At the TASK level, Sc3C2I [P-3m1, No. 164] shows a hole conductivity effective mass (directional harmonic mean) of 0.438 m_e.
According to LDA, ordered AlTe0.5Se0.5 [R3m, No. 160] has a hole conductivity effective mass (directional harmonic mean) of 0.317 m_e, an arithmetic mean of the Voigt and Reuss shear moduli of 17.77 GPa, a Young's modulus (Voigt–Reuss–Hill average) of 44.21 GPa, a C11 of 87.67 GPa and a C12 of 22.45 GPa.
At the PBEsol level, InAl3N4 [Cm] (on the lattice of GaAl3N4) shows a hole conductivity effective mass (directional harmonic mean) of 0.695 m_e.
According to BLYP, PbHfSi2O8 [Imm2, No. 44] has a hole conductivity effective mass (directional harmonic mean) of 1.771 m_e.
According to LDA, ZnN2H4S [P21, No. 4] has a hole conductivity effective mass (directional harmonic mean) of 0.661 m_e.
According to PBE, ordered Ba0.5Sr0.5TiO3 [Cm, No. 8] (+3.6% shear strain between [100] and [010]) (remark: doubtful) has a hole conductivity effective mass (directional harmonic mean) of 1.264 m_e.
At the PBEsol level, ordered In0.5Al0.5Sb [P-4m2, No. 115] shows a hole conductivity effective mass (directional harmonic mean) of 0.088 m_e.
According to r2SCAN+rVV10, ordered MoS0.75Te1.25 [Cm, No. 8] (-1.2% uniaxial strain along [010]) has a hole conductivity effective mass (directional harmonic mean) of 1.328 m_e, an elastic strain energy of 1.465 meV/atom and a uniaxial stress (tension positive) of -1.782 GPa.
At the r2SCAN level, ZrSiC2 [P63mc, No. 186] shows a hole conductivity effective mass (directional harmonic mean) of 0.719 m_e.
According to PBEsol, CdZn6Se3Te4 [R3m, No. 160] (+3% biaxial strain in the (0001) plane) (remark: doubtful: the gap is so narrow that the bands may be inverted) has a hole conductivity effective mass (directional harmonic mean) of 0.199 m_e.
At the rSCAN level, AgScF4 [R-3m] (on the lattice of NaScF4) shows a hole conductivity effective mass (directional harmonic mean) of 3.220 m_e.
At the mBJ level, the scandium indium yttrium nitride Sc3InYN5 [I4mm, No. 107] shows a hole conductivity effective mass (directional harmonic mean) of 0.431 m_e.
According to PBE, ordered Ge1.5Si1.5N4 [Cc, No. 9] (remark: doubtful) has a hole conductivity effective mass (directional harmonic mean) of 1.514 m_e.
At the LDA level, the yttrium aluminum nitride Y3AlN4 [P3m1, No. 156] (remark: doubtful) shows a hole conductivity effective mass (directional harmonic mean) of 1.911 m_e.
At the LDA level, the lead magnesium sulfide Pb3MgS4 [R-3m, No. 166] (remark: doubtful: the gap is so narrow that the bands may be inverted) shows a hole conductivity effective mass (directional harmonic mean) of 0.165 m_e.
At the PBEsol+U level, the titanium oxide TiO2 [P42/nmc, No. 137] (on the lattice of HfO2) shows a hole conductivity effective mass (directional harmonic mean) of 1.357 m_e. When unstrained TiO2 (anatase, I41/amd) is measured, the hole mass is 0.8 m_e.
According to r2SCAN+D3(BJ), GeS2 [Ibam, No. 72] (-2.4% biaxial strain in the (001) plane) has a hole conductivity effective mass (directional harmonic mean) of 1.601 m_e, an elastic strain energy of 2.552 meV/atom and an average in-plane stress (tensile positive) of -0.723 GPa.
According to PBE, the magnesium zinc oxide MgZn2O3 [Cmc21, No. 36] (-1% biaxial strain in the (010) plane) (remark: doubtful) has a hole conductivity effective mass (directional harmonic mean) of 0.831 m_e.
According to PBE, the gallium aluminum arsenide Ga2AlAs3 [P3m1, No. 156] has a hole conductivity effective mass (directional harmonic mean) of 0.119 m_e.
According to LDA, ordered In0.75Ga0.25N [P63mc, No. 186] (remark: doubtful: the gap is so narrow that the bands may be inverted) has a hole conductivity effective mass (directional harmonic mean) of 0.094 m_e.
At the LDA (VWN) level, MgBa2TeO6 [Fm-3m] (remark: doubtful) shows a hole conductivity effective mass (directional harmonic mean) of 1.266 m_e.
At the rev-vdW-DF2 level, Ge5HfN8 [I-4, No. 82] shows a hole conductivity effective mass (directional harmonic mean) of 1.066 m_e.
According to TPSS, Si2P2O [Cmc21] (+1% biaxial strain in the (001) plane) has a hole conductivity effective mass (directional harmonic mean) of 0.933 m_e.
According to optB88-vdW, W2Se3Te [P3m1] (-3% uniaxial strain along [11-20], other dimensions held) has a hole conductivity effective mass (directional harmonic mean) of 1.090 m_e, an elastic strain energy of 11.56 meV/atom and a uniaxial stress (tension positive) of -5.645 GPa.
According to PBEsol, the barium zirconium titanium oxide Ba3ZrTi2O9 [P4mm, No. 99] (remark: doubtful) has a hole conductivity effective mass (directional harmonic mean) of 1.400 m_e.
According to mBJ, KCa4AsO3 [P-6m2] (-3% biaxial strain in the (10-10) plane) (remark: doubtful) has a hole conductivity effective mass (directional harmonic mean) of 3.572 m_e.
At the PBEsol level, ordered GeHf0.5Zr0.5O3 [P4mm, No. 99] shows a hole conductivity effective mass (directional harmonic mean) of 0.712 m_e.
At the LDA level, ordered GeS0.25Se0.5Te0.25 [Pm, No. 6] (-2% biaxial strain in the (001) plane) (remark: doubtful: the gap is so narrow that the bands may be inverted) shows a hole conductivity effective mass (directional harmonic mean) of 0.392 m_e.
According to WC, BeCdNCl [P3m1, No. 156] (remark: doubtful) has a hole conductivity effective mass (directional harmonic mean) of 0.443 m_e.
According to PBEsol, Hg3PO4Br [P213, No. 198] has a hole conductivity effective mass (directional harmonic mean) of 2.748 m_e.
At the rev-vdW-DF2 level, SnZnTe2 [R3m] shows a hole conductivity effective mass (directional harmonic mean) of 0.284 m_e.
According to GLLB-SC, MgCd2ZnTe4 [Pm] (at 4.5 GPa) has a hole conductivity effective mass (directional harmonic mean) of 0.293 m_e.